Simulation summary

Compound & Space group & Case & Functional & Remark & Result \\
\hline
beta-Si3N4 & P63/m, no. 176 & iron interstitial, net spin 2 μB at charge 0 and 3 μB at charge -1, in a metastable form at charge -1 & DD-r2SCAN & - & mass-weighted displacement ΔQ between the charge states (0/-1) 3.53 amu^½ Å; largest displacement of an atom between the charge states (0/-1) 0.49 Å \\
HfO2 & Pca21, no. 29 & tantalum replacing hafnium, net spin 1 μB at charge 0 and 2 μB at charge -1 & HISS & - & mass-weighted displacement ΔQ between the charge states (0/-1) 1.43 amu^½ Å; largest displacement of an atom between the charge states (0/-1) 0.13 Å \\
α-Ge & - & substitutional molybdenum, net spin 2 μB at charge 0 and 1 μB at charge -1 & DD-r2SCAN & the spin is unsure; one charge would lose its carrier to a band & mass-weighted displacement ΔQ between the charge states (0/-1) 1.15 amu^½ Å; largest displacement of an atom between the charge states (0/-1) 0.05 Å \\
bixbyite In2O3 & Ia-3, no. 206 & copper replacing indium, on the In site with 6 O neighbours at a mean 2.19 Å, net spin 2 μB at charge 0 and 1 μB at charge -1, in a metastable form at charge 0 & HISS & - & mass-weighted displacement ΔQ between the charge states (0/-1) 2.55 amu^½ Å; largest displacement of an atom between the charge states (0/-1) 0.28 Å \\
interstitial H near the interface of amorphous HfO2 on monolayer MoS2 & - & 5.9 Å into the amorphous HfO2 from interface 2, bonded to 1 O at charge +1, bonded to 2 Hf at charge -1 & HSE06+D3(BJ) & one site in one model; one charge is only metastable; not converged with the cell's size; this method missed its lab check; includes rebonding & mass-weighted displacement ΔQ between the charge states (+1/-1) 11.8 amu^½ Å \\
monoclinic Ga2O3 & - & interstitial gallium, net spin 0 μB at charge +3 and 1 μB at charge +2 & HISS & one charge is never the lowest (negative U) & mass-weighted displacement ΔQ between the charge states (+3/+2) 3.15 amu^½ Å; largest displacement of an atom between the charge states (+3/+2) 0.21 Å \\
monoclinic ZrO2 & - & mercury replacing zirconium, net spin 1 μB at charge -1 and 0 μB at charge -2 & hybrid DFT (HSE06) & one charge is never the lowest (negative U) & mass-weighted displacement ΔQ between the charge states (-1/-2) 2.92 amu^½ Å; largest displacement of an atom between the charge states (-1/-2) 0.15 Å \\
α-GaN & - & strontium replacing gallium, net spin 2 μB at charge +1 and 1 μB at charge 0 & HISS & - & mass-weighted displacement ΔQ between the charge states (+1/0) 2.31 amu^½ Å; largest displacement of an atom between the charge states (+1/0) 0.14 Å \\
alpha-Al2O3 & R-3c, no. 167 & chromium replacing aluminum, net spin 4 μB at charge -1 and 5 μB at charge -2 & hybrid DFT (HSE06) & - & mass-weighted displacement ΔQ between the charge states (-1/-2) 3.52 amu^½ Å; largest displacement of an atom between the charge states (-1/-2) 0.43 Å \\
diamond cubic Si & - & hydrogen interstitial, net spin 1 μB at charge 0 and 0 μB at charge -1, in a metastable form at charge 0 & DD-r2SCAN & one charge is never the lowest (negative U) & mass-weighted displacement ΔQ between the charge states (0/-1) 1.41 amu^½ Å; largest displacement of an atom between the charge states (0/-1) 0.25 Å \\
diamond (C) & - & substitutional fluorine, net spin 0 μB at charge +1 and 1 μB at charge 0 & DD-r2SCAN & - & mass-weighted displacement ΔQ between the charge states (+1/0) 0.84 amu^½ Å; largest displacement of an atom between the charge states (+1/0) 0.17 Å \\
A-La2O3 & - & aluminum replacing lanthanum, net spin 0 μB at charge 0 and 1 μB at charge -1 & DD-r2SCAN & depends on the cell's size & mass-weighted displacement ΔQ between the charge states (0/-1) 2.94 amu^½ Å; largest displacement of an atom between the charge states (0/-1) 0.15 Å \\
4H-SiC & - & gold replacing silicon, on the hexagonal site of Si, net spin 3 μB at charge 0 and 2 μB at charge -1 & DFT (r2SCAN) & - & mass-weighted displacement ΔQ between the charge states (0/-1) 1.00 amu^½ Å; largest displacement of an atom between the charge states (0/-1) 0.06 Å \\
wurtzite ZnO & P63mc & Rh on Zn's site, net spin 2 μB at charge +1 and 3 μB at charge 0 & HISS & - & mass-weighted displacement ΔQ between the charge states (+1/0) 6.78 amu^½ Å; largest displacement of an atom between the charge states (+1/0) 0.85 Å \\
zircon-type HfSiO4 & - & vacancy on the silicon sublattice, net spin 1 μB at charge -3 and 0 μB at charge -4, in a metastable form at charge -4 & DFT (r2SCAN) & one charge is never the lowest (negative U) & mass-weighted displacement ΔQ between the charge states (-3/-4) 4.32 amu^½ Å; largest displacement of an atom between the charge states (-3/-4) 0.26 Å \\
interstitial hydrogen near the interface between Si4O5N2 and Si(001) & - & 1.9 Å into the amorphous Si4O5N2 from interface 2, bonded to 1 N at charge +1, bonded to 1 Si at charge -1 & hybrid DFT (HSE06) & one site in one model; its depth differs with its charge; this method missed its lab check; includes rebonding & mass-weighted displacement ΔQ between the charge states (+1/-1) 5.6 amu^½ Å \\